First-principles data

Within HSE06 on r2SCAN geometries, an O atom (bonded to 2 In and 1 Ga; 3.10 Å from the defect) at an O vacancy (charge +2; the missing O was bonded to 1 In, 1 Ga and 2 Zn; nearest metals Zn at 1.6 Å, In at 2.3 Å, Zn at 2.3 Å, Ga at 2.7 Å and In at 3.4 Å) in amorphous InGaZnO4 generated with a cooling rate of 270 K/ps (remark: such values missed their lab check; a learned potential made the glass) is found to have a ¹⁷O quadrupole coupling constant (C_Q) of 4.79 MHz. Within r2SCAN+rVV10, the reaction O-AlMe(OiPr)* + H → O-AlMe* + iPrOH (ligand's removal by a hydrogen atom; following O-H* + AlMe2(OiPr) → O-AlMe(OiPr)* + CH4; the grafted Al is bonded to one O and one OH of the surface) on α-cristobalite SiO2(101) terminated by 4.9 non-geminal single silanol groups per nm² (surface cell area 1.63 nm²) is found to have a change in activation energy on including ZPE, with the adsorbed state as the initial state of 0.18 eV, a ΔZPE of the transition state relative to the separated reactants of 0.21 eV, a ZPE(adsorbed state before reaction) − ZPE(separated reactants) of 0.02 eV and a ZPE(separated products) − ZPE(separated reactants) of 0.22 eV.